First-principles data

Task: estimate the harmonic transition-state theory on optB88-vdW//rev-vdW-DF2 result for the reaction Ti(N(CH3)2)3(NH3)(Cp)* → Ti(N(CH3)2)3(Cp)* + NH3* on N/Ti-terminated TiN(100) (remark: the same calculation in rev-vdW-DF2 missed its lab check on barriers; only an estimate, as no saddle converged).
Answer: log10 of the backward rate constant in s⁻¹ (300 °C, per site at unit coverages) 7.9

Task: estimate the HSE06 result for a defect pair of a C interstitial and a substitutional Be dopant (C_i–Be_C) in cubic diamond (C) (charge -1, spin 1/2, about C1 symmetry, nucleus: C with 4 C at 1.49 to 1.56 Å, 2.17 Å from the atom with the most spin) (remark: this charge is never the stable one).
Answer: principal ¹³C hyperfine value (smallest in size) 37.2 MHz, principal ¹³C hyperfine value (middle in size) 38.3 MHz, principal ¹³C hyperfine value (largest in size) 50.3 MHz and core-polarization part of the isotropic ¹³C hyperfine coupling -3.19 MHz